crystal; system; theory; remark; site-projected s spin magnetisation (PAW sphere) [electrons]; p-orbital spin population in the atom's PAW sphere [electrons]; d contribution to the atomic spin moment inside the PAW sphere [electrons]
amorphous InGaZnO4; "In atom (neighbours O at 2.12, 2.26 and 2.49 Å; H at 1.88 Å; nearest metal Ga at 2.87 Å; 1.88 Å from the defect) with the most spin in its sphere at an O vacancy with one H 2.7 Å away (charge 0; as H on metal; the missing O was bonded to 1 In, 1 Ga and 1 Zn; the metals nearest to the vacant site are In at 2.0 Å, Zn at 2.1 Å, Zn at 2.3 Å, Zn at 3.1 Å and In at 3.2 Å)"; r2SCAN; "a learned potential made the glass; the structure isn't a minimum in HSE06; it may ionize in a larger cell; this form is never the stable one in HSE06"; 0.143; 0.059; -0.001